r2SCAN predicts that Al6YPr (P-6m2) has a shear modulus of 45 GPa and a Young's modulus of elasticity of 112 GPa.
r2SCAN predicts that Rb3YB2O6 (P-3m1) has a shear modulus of 21 GPa and a Young's modulus of elasticity of 55 GPa.
r2SCAN predicts that OsNiO4 (Cmmm) has a shear modulus of 98 GPa and a Young's modulus of elasticity of 252 GPa.
r2SCAN+rVV10 predicts that In20Au3MnSe32 (Fmm2) has a shear modulus of 15 GPa and a Young's modulus of elasticity of 38 GPa.
r2SCAN gives Al6Co5 (Immm) a shear modulus of 112 GPa and a Young's modulus of elasticity of 269 GPa.
r2SCAN gives CrNa3F6 (P21/c) a shear modulus of 28 GPa and a Young's modulus of elasticity of 72 GPa.
r2SCAN gives Zn5Fe2 (P3m1) a shear modulus of 54 GPa and a Young's modulus of elasticity of 138 GPa.
PBEsol predicts that Ni2B (I4/mcm) has a shear modulus of 113 GPa and a Young's modulus of elasticity of 298 GPa.